With LDA, we obtain for tetragonal Pb2CuO2Cl2 in I4/mmm a formation energy of -1.29 eV per atom.
With HSE06, we obtain for orthorhombic MgCdHg2S4 in Pmm2 a formation energy of -0.68 eV per atom.
Calculations on hexagonal SrNiPdSi in P-6m2 with BEEF-vdW (remark: doubtful: it includes the strain energy of another functional's geometry) yield a formation energy of -0.54 eV per atom.
With GGA-PBEsol, we obtain for trigonal Ti3W3Al2C4 in P3m1 a formation energy of -0.56 eV per atom.